Computed values

When a La_Y center (next to 6 S) in Y6Se2S3 in #12 (1 in 18) is calculated with PET-OMat-S (machine-learned potential), the energy of substitution is -0.18 eV.
We ran DFT-PBEsol on a Cu_Ni center in YNiSi in #109 (1 in 10) and found that its energy of substitution is 0.45 eV.
We ran BEEF-vdW on Al substituting for As in SrIr2As2 in I4/mmm (1 in 10) and found that its energy of substitution is -0.47 eV.
We ran DFT-HSE06 on a P_N center (next to 1 Ga, 2 Ge and 1 Zn) in Zn3Ga2Ge3N8 in #81 (1 in 16) (remark: doubtful: it includes the strain energy of another functional's geometry) and found that its energy of substitution is 1.92 eV.
We ran vdW-DF-C09 on a Nb_Sc center in Sc3Ir2CoSn3 in #189 (1 in 9) (remark: doubtful: it includes the strain energy of another functional's geometry) and found that its energy of substitution is 1.17 eV.
When a Sb_Sn center (7-fold site) in Pd2NiSn4 in #166 (1 in 16) is calculated with DFT-PBEsol, the energy of substitution is 0.22 eV.
We ran vdW-DF-cx on an Al_Mn center in Na2MnSnO4 in #10 (1 in 4) (remark: doubtful: it includes the strain energy of another functional's geometry) and found that its energy of substitution is -2.83 eV.
We ran PET-OMAD-S (machine-learned potential) on a B_C center in HfTa2AlC2 in #194 (1 in 16) and found that its energy of substitution is 0.73 eV.
When an As_Sb center (site 3 of 7) in In2Ga2Al3Sb7 in #1 (1 in 14) is calculated with r2SCAN+D4, the energy of substitution is -0.30 eV.
We ran TPSS on a Cl_Te center (next to 3 Sb) in GeBi2Sb2Te7 in #164 (1 in 21) (remark: doubtful: it includes the strain energy of another functional's geometry) and found that its energy of substitution is -0.09 eV.
We ran DFT-HSE06 on a Zr_Y center in Y3Ni6Al2 in #229 (1 in 12) and found that its energy of substitution is 0.20 eV.
When a Na_Mg center (site 1 of 2) in β-MgMoO4 (1 in 8) is calculated with DFT-PBEsol, the energy of substitution is 4.33 eV.